We ran r2SCAN + spin-orbit coupling on Rb3KTl4Cl8 (space group R-3m) and found that its spin-splitting energy ΔE (VB) is 0.00 meV, its VB spin-splitting coefficient α is 0.00 eV Å, its conduction band spin-splitting energy is 0.00 meV and its conduction-band spin-splitting coefficient α is 0.00 eV Å.